DFT results

Task: estimate the optB86b-vdW on r2SCAN geometries result for dissolved Mn in hafnium carbide [Fm-3m] (rich limits set by the pure elements or spontaneous vacancies, ignoring other compounds) (remark: the same calculation in r2SCAN missed its lab check; this route is in doubt).
Answer: equilibrium activation energy of diffusion by Hf vacancies, from its most stable site (Hf-rich) 12.16 eV and equilibrium activation energy of diffusion by Hf vacancies, from its most stable site (C-rich) 10.74 eV

Q: What does PBEsol on r2SCAN geometries give for dissolved Ge in hafnium nitride [Fm-3m] (rich limits set by the pure elements or spontaneous vacancies, ignoring other compounds) (remark: the same calculation in r2SCAN missed its lab check)?
A: The equilibrium activation energy of diffusion by Hf vacancies, from its most stable site (Hf-rich) is 7.14 eV, the equilibrium activation energy of diffusion by N vacancies, from its most stable site (Hf-rich) is 3.49 eV, the equilibrium activation energy of diffusion by Hf vacancies, from its most stable site (N-rich) is 3.34 eV and the equilibrium activation energy of diffusion by N vacancies, from its most stable site (N-rich) is 7.28 eV.